LaCoIr [Imma], at 20 GPa | HSE06 | calculated electronic band gap: 0.00 eV
YZnSn [P63/mmc], +1% biaxial strain in the (0001) plane | r2SCAN | calculated electronic band gap: 0.00 eV